{"compound": "β-SiC", "system": "Mg_C, neutral, Mg relaxed off-center, resembling a vacancy-interstitial pair", "method": "r2SCAN + T-matrix and Boltzmann transport", "remark": "this method missed its lab check; may not be converged in the phonon mesh", "lattice contribution to the thermal conductivity at 300 K with 1 × 10¹⁷ defects per cm³ [W/m-K]": 502, "phonon thermal conductivity at 300 K and a defect density of 1 × 10¹⁸ cm⁻³ [W/m-K]": 479, "k_L (300 K, defect conc. 1e19 cm⁻³) [W/m-K]": 363, "lattice heat conductivity for 1 × 10²⁰ defects per cubic centimetre at 300 K [W/m-K]": 186}